Computed values

Crystal & Space group & System & Theory & Remark & Result \\
\hline
rubidium strontium chromium oxide Rb$_2$SrCr$_2$O$_8$ & R$\bar{3}$m, No. 166 & - & GGA-PBEsol & doubtful & hole mass (harmonic mean over directions) 2.758 m_e \\
ScOCl & Pmmn, No. 59 & sheet, 3 layers & DFT-LDA & doubtful & hole mass (harmonic mean over directions) 0.741 m_e \\
HfGeN$_2$O & Cc, No. 9 & - & SG4 & - & hole mass (harmonic mean over directions) 2.979 m_e \\
ZnPb$_2$O$_2$Cl$_2$ & C2/m, No. 12 & - & rev-vdW-DF2 & - & hole mass (harmonic mean over directions) 1.064 m_e \\
potassium barium bismuth oxide KBa$_2$BiO$_5$ & Immm, No. 71 & - & HISS+SOC & doubtful & hole mass (harmonic mean over directions) 1.507 m_e \\
NbSe$_2$IBr & P$\bar{1}$, No. 2 & - & r2SCAN+D3(BJ) & doubtful & hole mass (harmonic mean over directions) 1.485 m_e \\
Ag$_2$Se$_3$STa$_2$O$_{14}$ & Pm, No. 6 & - & rev-vdW-DF2 & doubtful & hole mass (harmonic mean over directions) 4.987 m_e \\
radium zirconium oxide Ra$_2$ZrO$_4$ & I4/mmm, No. 139 & - & GGA-PBEsol & - & hole mass (harmonic mean over directions) 1.197 m_e; shear modulus (Hill average) 51.31 GPa; Young's modulus (Hill average) 133.0 GPa; elastic constant C11 214.0 GPa; elastic constant C12 60.82 GPa \\
lead tin telluride PbSnTe$_2$ & Amm2, No. 38 & sheet, 3 layers & rev-vdW-DF2 & - & hole mass (harmonic mean over directions) 0.122 m_e \\
silver zinc bromide Ag$_2$ZnBr$_4$ & P$\bar{4}$2m, No. 111 & - & r²SCAN & - & hole mass (harmonic mean over directions) 1.004 m_e; shear modulus (Hill average) 4.11 GPa; Young's modulus (Hill average) 11.35 GPa; elastic constant C11 20.54 GPa; elastic constant C12 10.47 GPa; elastic constant C13 16.57 GPa \\
Al$_3$Au$_3$SeS$_5$ & Cm, No. 8 & - & HISS & doubtful & hole mass (harmonic mean over directions) 0.572 m_e \\
TiCsSeS$_2$ & P$\bar{1}$, No. 2 & - & AM05 & - & hole mass (harmonic mean over directions) 1.298 m_e \\
In$_3$P$_2$As & Cc, No. 9 & - & r²SCAN & - & hole mass (harmonic mean over directions) 0.122 m_e \\
Mg$_2$SbPO$_6$ & Cmcm, No. 63 & - & SOGGA11 & - & hole mass (harmonic mean over directions) 4.202 m_e \\
Zn$_2$CdSTe$_2$ & Imm2, No. 44 & - & GGA-PBEsol & - & hole mass (harmonic mean over directions) 0.189 m_e; shear modulus (Hill average) 21.48 GPa; Young's modulus (Hill average) 56.84 GPa; Poisson's ratio (Hill average) 0.323; longitudinal speed of sound in a polycrystal 3.865 km/s \\
CaHOAt & C2/m, No. 12 & - & GGA-PBEsol & - & hole mass (harmonic mean over directions) 0.663 m_e; shear modulus (Hill average) 9.64 GPa; Young's modulus (Hill average) 25.94 GPa; Poisson's ratio (Hill average) 0.345; longitudinal speed of sound in a polycrystal 2.813 km/s \\